Within optB88-vdW//rev-vdW-DF2, the reaction MoCl* → Mo* + Cl* on Mo(110) (remark: this method puts whole depositions too far uphill) is found to have a reaction energy with each species adsorbed separately of -0.28 eV.
Within HSE06, V_O with added S near the a-SiO2/a-InGaZnO4 interface (model 2) (3.2 Å into the amorphous InGaZnO4 from interface 1) (remark: one site in one model; a nearby site is lower; a lower state of another sort isn't counted; a lower structure may be missing; not checked against measurements) is found to have a binding energy of S relative to a free S atom (positive if bound), Fermi level at the VBM of amorphous InGaZnO4 of 0.36 eV and an energy gain on capture of a free S atom (positive if bound), Fermi level at the centre of the a-InGaZnO4 gap of 2.99 eV.
The point defect Ta_{Ti} in tetragonal perovskite BaTiO3 was studied in HSE06 + a hydrogenic model with r2SCAN's band mass (remark: the perfect host is probably unstable at 0 K; spin-orbit coupling matters here, and is left out; less sure for a partly filled d or f shell; the host's gap is unsure; this method missed its lab check), where its donor level (+/0) above E_v equals 3.37 eV and its donor level (+/0) below E_c equals 0.00 eV.
Within rev-vdW-DF2, SiI2 adsorbed on Si-terminated tetragonal MoSi2(112) (remark: this method missed its lab check; a pose with a barely broken bond is lower; some starts fell apart, so it may be short-lived) is found to have an adsorption energy, with more negative values meaning stronger binding of -2.40 eV and a formation energy relative to HI(g), SiH4(g) and H2(g) of -2.49 eV.
gaseous InCl(OtBu) (name: (tert-butoxo)chloroindium) was studied in ωB97M-V//ωB97X-D3(BJ) (remark: the ion is at best metastable), where its energy change on structural relaxation of the cation after vertical ionization equals -1.00 eV.
Within r2SCAN on HSE06 geometries, Al on Si's site in HfSiO4 (I41/amd) (charge +1, spin 1, about C2 symmetry, nucleus: Al with 4 O at 1.68 to 1.79 Å, part of the defect, 1.79 Å from the atom with the most spin) (remark: a lower, rearranged state exists; the isotropic part lacks core polarization) is found to have an a_iso(²⁷Al) of -21.6 MHz and a b(²⁷Al) = (A_∥ − A_iso)/2 of 0.66 MHz.
Within LDA, Hf0.5Zr0.5O2 + 6.25 at.% Al (cation basis), orthorhombic Pbca, antipolar, with 1.56% of O sites empty to balance the dopant charge (clamped to the polar phase's (001) plane at -2% biaxial strain, in its own lowest orientation, one quasi-random Hf15Zr15Al2O63 cell) (remark: not checked against measurements) is found to have an energy relative to the polar orthorhombic Pca2_1 film of -29.6 meV per formula unit.
Within CCSD(T)//ωB97X-D3(BJ), the gas-phase dissociative electron attachment e⁻ + CH2Ph → Ph + CH2⁻ (parent molecule: benzyl radical) (remark: not checked against measurements) is found to have a thermodynamic threshold (T = 0 K) of 4.60 eV.
gaseous IrH2Cl⁻ (doublet, anion of: chlorodihydridoiridium) was studied in ωB97X-D3(BJ), where its Hirshfeld charge on Ir equals -0.30 e, its Hirshfeld (stockholder) charge of each H atom equals -0.11 e, its Hirshfeld charge on Cl equals -0.48 e, its spin population (Hirshfeld) of the iridium atom equals 1.00, its Hirshfeld spin density on each hydrogen atom equals 0.00 and its spin population (Hirshfeld) of the chlorine atom equals 0.01.
Within r2SCAN, C on Ta's site in B-Ta2O5 (C2/c) (remark: this charge state isn't settled) is found to have a closest carbon–oxygen distance, charge state +3 of 1.28 Å, a magnitude of the C displacement from its lattice site for defect charge +3 of 1.39 Å, a closest carbon–oxygen distance, charge state +2 of 1.29 Å, a magnitude of the C displacement from its lattice site for defect charge +2 of 1.38 Å, a closest carbon–oxygen distance, charge state -1 of 1.25 Å and a magnitude of the C displacement from its lattice site for defect charge -1 of 1.14 Å.
Within HISS, a Si dangling bond back-bonded to three O atoms near the interface of SiO2 on Si0.5Ge0.5(001) strained to Si (3.2 Å into the amorphous SiO2 from interface 2) (remark: one site in one model; shallow levels aren't counted) is found to have a sole stable charge state within the Si0.5Ge0.5 band gap of 0.00 e.
Within LDA, Pca21-phase HfO2 doped with 6.25% La and 6.25% Y (cation-site basis) and containing 3.12% compensating O vacancies (O-site basis) (stress-free, one quasi-random Hf28La2Y2O62 cell, single domain, axis 1 the long one and 3 along the polarization as counted from fluorite) (remark: not checked against measurements) is found to have an elastic stiffness C11 of 367 GPa, an elastic stiffness C22 of 391 GPa, an elastic stiffness C33 of 394 GPa, an elastic stiffness C23 of 145 GPa, an elastic stiffness C13 of 134 GPa and an elastic stiffness C12 of 160 GPa.
the gas-phase dissociative electron attachment e⁻ + AlH(SiMe3) → Al(SiMe3)⁻ + H was studied in B2GP-PLYP-D3(BJ)//ωB97X-D3(BJ) (remark: not checked against measurements), where its thermodynamic threshold (T = 0 K) equals 1.75 eV.
gaseous LaCp⁻ (anion of: (cyclopentadienyl)lanthanum) was studied in ωB97M-V//ωB97X-D3(BJ), where its ground-state multiplicity equals 2.
The band of the rock of CH3 bonded to C (mixed with the C-C stretch of CH2 bonded to C and Si; wag of CH2 bonded to C and Si; the higher in wavenumber of 2 such; one mode per cell) at the reacting site after the step O-H* + Si(nPr)Cl3 → O-Si(nPr)Cl2* + HCl on a-SiO2 terminated by OH at an areal density of 4.1 nm⁻² (1.5 nm² cell) was studied in rev-vdW-DF2 (remark: not checked against measurements; one small patch, and a learned potential made the glass; the product may have lower forms), where its absolute IR intensity A per cell (E-field perpendicular to the surface) equals 1.5 km/mol.
Within rev-vdW-DF2, Zn in place of one Al atom 2.1 Å below the Al/Ni-terminated NiAl(110) surface (remark: this method missed its lab check on pure metals) is found to have a substitution energy of Zn for Al relative to bulk Zn and bulk Al of 0.88 eV and an energy of the impurity at this site relative to the same kind of site 4.2 Å deep (negative means more stable here) of 0.10 eV.
Within LAK on r2SCAN geometries, a Zn atom (bonded to 3 O; to 4 O without the defect; 2.30 Å from the defect) at an O vacancy (charge 0; the missing O was bonded to 1 In, 1 Ga and 1 Zn; nearest metals Ga at 1.5 Å, In at 1.7 Å, Zn at 2.3 Å, In at 3.2 Å and Zn at 3.4 Å) in amorphous In-Ga-Zn oxide (In:Ga:Zn = 4:2:3) (remark: such values missed their lab check; a learned potential made the glass) is found to have an electric quadrupole interaction constant C_Q(⁶⁷Zn) of 49.4 MHz.
Within r2SCAN+rVV10, iPrOH adsorbed on Ru(0001), with a quarter layer of O in hcp hollows (2×2) (coverage 0.99 per nm², intact) is found to have an E_def,surf of 0.04 eV, an adsorbate distortion energy of 0.06 eV, an adsorbate-slab interaction energy, excluding deformation energies of -1.42 eV and a non-local van der Waals contribution to the adsorption energy of -0.40 eV.
Within r2SCAN+rVV10, the reaction O(surface) + 2 HBr(g) → 2 Br(surface) + H2O(g) on (111)-oriented bixbyite In2O3 with 6.8 oxygen atoms per nm² of its clean surface exchanged for bromine at 2 Br per O (1.78 nm² cell) (remark: not checked against measurements; a rebuilt layer, which a real surface needn't reach) is found to have an average ΔE of reaction over the coverage range from zero to the present coverage of -1.83 eV and an avg. reaction energy, initial coverage 5.1 nm⁻², final coverage as stated of -1.00 eV.
Within r2SCAN+rVV10, the reaction HBr(g) → Br(surface) + 1/2 H2(g) on initially bare Al(110), after adsorbing 17.8 Br per nm² (0.90 nm² cell) (remark: this method missed its lab check; a rebuilt layer, which a real surface needn't reach) is found to have an average ΔE of reaction over the coverage range from zero to the present coverage of -1.29 eV.
Within r2SCAN on HSE06 geometries, the (Ge_{Al}–Va_{O}) defect complex in α-Al2O3 (R-3c) (charge 0, spin 1/2, about C1 symmetry, nucleus: Ge with 3 O at 1.95 to 2.20 Å, part of the defect and with the most spin) is found to have a nuclear quadrupole coupling constant C_Q of ⁷³Ge of 55.9 MHz and a spin density integrated over the atom's Voronoi cell of 0.254 electrons.
Within r2SCAN+rVV10, the reaction C2H5* → H* + C2H4(g) (β-hydride elimination; the group's β H atom goes to a surface P atom that is bonded to its site) at the two atoms of one dimer (Ga-C2H5 and bare P) on otherwise clean GaP(001) with the (2×4) mixed-dimer reconstruction (2.36 nm² cell) is found to have a d_H-P (new bond, final state) of 1.41 Å.
Within RPA+rSE@PBEsol//r2SCAN+rVV10, TiCl4 adsorbed on a bare Cu2O(111) slab (coverage 0.81 per nm², intact) (remark: not checked against measurements; probably bound too strongly, as single excitations are large; distant slab atoms move, so it may depend on the cell's size; the surface is metastable, as it has a lower form) is found to have an E_ad (negative values indicate attraction to the surface) of -5.82 eV.
Vacancy-mediated migration of Co in TiN (Fm-3m) (on N's site, paired with a vacancy of N, rich limits set by the pure elements or spontaneous vacancies, ignoring other compounds) was studied in RPBE on r2SCAN geometries (remark: the same calculation in r2SCAN missed its lab check; diffusion in real samples may be far faster), where its E_a for diffusion, equilibrium c_v, Ti-rich equals 2.26 eV and its E_a for diffusion, equilibrium c_v, N-rich equals 4.03 eV.